1. substitutional Au on the Cu site in amorphous Cu₅₀Zr₅₀, averaged over sites: PBEsol on r2SCAN geometries (remark: not checked against measurements; a learned potential made the glass) substitution energy (against bulk Au and bulk Cu) -0.67 eV
2. Ag on W's site in amorphous W50Si20N30, mean over sites: PBEsol on r2SCAN geometries (remark: not checked against measurements; a learned potential made the glass; the glass settled further at some sites) substitution energy (against bulk Ag and bulk W) 2.06 eV
3. substitutional Pt on the Ta site in amorphous Ta₇₅Si₂₅, averaged over sites: RPBE on r2SCAN geometries (remark: not checked against measurements; a learned potential made the glass) substitution energy (against bulk Pt and bulk Ta) -0.99 eV
4. substitutional Zr on the Ti site in amorphous Ti₄₇N₃₃O₂₀, averaged over sites: DFT (r2SCAN) (remark: not checked against measurements; a learned potential made the glass) substitution energy (against bulk Zr and bulk Ti) 0.25 eV